cation–anion codoped Pca2₁ ZrO2 (Sc on 3.12% of cation sites, Cl on 1.56% of anion sites), stress-free, one Zr31ScO63Cl SQS, monodomain, 1 = long axis, 3 = polarization direction with fluorite as the nonpolar reference / r2SCAN+rVV10 (remark: not checked against measurements) / d33 -2.9 pm/V / d31 -2.8 pm/V / d32 -3.3 pm/V / d15 -3.4 pm/V / d24 8.3 pm/V / effective thin-film piezoelectric constant d33,f, clamped in plane, along c -4.83 pm/V
F atom elimination from AsFCl upon gas-phase electron capture to leave the AsCl⁻ anion / r2SCAN-D4//ωB97X-D3(BJ) (remark: not checked against measurements) / E_th (thermochemical, 0 K) 3.16 eV
adsorbed C2H2 on Mo(111) / optB88-vdW//rev-vdW-DF2 (remark: the same calculation in rev-vdW-DF2 missed its lab check) / energy of adsorption (negative = exothermic) -3.23 eV / formation energy relative to CH4(g) and H2(g) 1.20 eV
tetragonal moly disilicide (MoSi2) (space group I4/mmm), B substitutional on Si / RPBE + defect scattering theory (remark: not checked against measurements; only the initial slope, as a whole at.% may add far less; may not be converged with the cell's size) / Δρ_0,avg/c in the dilute limit 13.0 μΩ cm per at.%
electron-attachment-induced cleavage of vapor-phase HfOCl into neutral HfCl and the atomic oxygen anion / B2GP-PLYP-D3(BJ)//ωB97X-D3(BJ) (remark: not checked against measurements; spin-contaminated) / E_th (thermochemical, 0 K) 6.29 eV
a vacancy of O at the 180° domain wall on (010) in polar orthorhombic (Pca21) Hf0.5Zr0.5O2, with the tetragonal pattern reversed and the polar layers in register, which is locally Pbca, cations ordered in planes that alternate along c, charge +1, defect at (0.25, 0.25, 0.25) of the non-polar parent's cell, 4-fold O site, one defect per 53 Å² of wall, wall moving with oxygen crossing the cation plane / HSE06 on r2SCAN+rVV10 geometries (remark: not checked against measurements) / energy barrier for moving the defect-free domain wall over the same wall area 0.849 eV
neutral aqueous hydrolysis of GeCl3–OGeH3 (a cluster mimicking GeO2) at the Ge–O bond, associative pathway in pure water, 3 extra explicit H2O / r2SCAN-D4/SMD//B3LYP-D4 (remark: this method missed its lab check; the vibrations don't confirm a saddle) / Gibbs free energy of the first transition state (Ge-O bond formation) relative to the separated reactants at 25 °C 37.0 kJ/mol / Gibbs free energy of the fourth transition state (Ge-O bond cleavage) relative to the separated reactants at 25 °C 36.9 kJ/mol
the reaction CH4* → CH3* + H* on Rh(111) precovered with 4.0 CH per nm², 1.01 nm² cell / r2SCAN+rVV10//rev-vdW-DF2 (remark: not checked against measurements; the slab's lower magnetic state isn't used) / ΔE_rxn (species adsorbed separately) 0.02 eV
GaMe3 adsorbed on Ge(100)-(2×1), with one H on each dimer atom, coverage 0.78 per nm², reacted: split into GaC2H6 (on Ge) and CH3 (on Ge), 1 Ga-C bond opened / rev-vdW-DF2//r2SCAN+rVV10 (remark: not checked against measurements; other products may be lower) / reaction energy for chemisorption from the gas, with reaction at the surface (negative = exothermic) -0.49 eV
wurtzite gallium(III) nitride (space group P63mc), Hg substitutional on Ga, total magnetic moment 2 μB for q = +1 and 1 μB for q = 0 / DFT-r2SCAN (remark: one charge would lose its carrier to a band; such energies were too low in their lab check) / vertical emission energy for radiative capture of an electron by the defect in charge state +1 2.18 eV / optical ionization energy (vertical) for hole detrapping from charge +1 0.19 eV
bare (111) face of copper, HfCl4 adsorbed on a full inhibitor layer of 1,3-dimethylimidazol-2-ylidene (bound by IMe → C5H7N2* + ½ H2; 3.4 per nm²), A = 1.48 nm², P = 10 Pa / transition-state theory on r2SCAN+rVV10 (remark: not checked against measurements; the adsorbed precursor has a lower state, perhaps behind a barrier; with estimated vibrations) / log10 θ_eq of the intact molecule at 250 °C, neglecting reactions -6.0
rs-GaN with 4.17 cation% Ca and 4.17 cation% Hf, fully relaxed, single Ga44Ca2Hf2N48 SQS / DFT-PBEsol (remark: the same calculation in r2SCAN+rVV10 missed its lab check) / E − E_wz 704.0 meV per formula unit